MoCl5 adsorbate on a hydroxylated In2O3(111) surface (bixbyite structure) with a bridging OH coverage of 3.4 per nm², coverage 0.56 per nm², intact / r²SCAN+rVV10 (remark: partly dissociated, with a bond stretched by over 18%; at best metastable, as a reacted form is lower in r2SCAN+rVV10; a bond of the surface opens) / shortest Cl_ads–In_surf bond distance 2.62 Å / shortest Mo_ads–O_surf bond distance 1.73 Å / largest Δr(Mo–Cl) upon adsorption 0.465 Å